According to HSE06, La₂OSeF₂ (space group R-3m) (at 16 GPa) has a calculated E_g^dir of 4.343 eV.

According to HSE06, calcium hexafluorotitanate (space group R-3) has a calculated E_g^dir of 7.125 eV and a 50th-percentile optical transition energy of 12.11 eV.